First-principles data

Q: What does r2SCAN+rVV10 give for the cubic Fe(110)/hexagonal NbAu2(11-20) interface?
A: The work of separation is 4.59 J/m², the shortest distance across is 2.64 Å and the contact potential is -0.02 eV.

Task: estimate the r2SCAN+rVV10 result for Fm-3m Li2S(110) on R-3 CaSnF6(01-12).
Answer: work of separation 0.80 J/m², shortest distance across 1.94 Å and interface dipole 0.15 eV

Q: What does r2SCAN+rVV10 give for the face-centered cubic Pt(100)/cubic Hg3S2Cl2(100) interface (remark: this method failed a lab check: work of separation)?
A: The work of separation is 2.15 J/m².

Q: What does r2SCAN+rVV10 give for the cubic VN(100)/1T-PtTe2(0001) interface?
A: The work of separation is 0.71 J/m², the shortest distance across is 2.87 Å and the contact potential is -0.80 eV.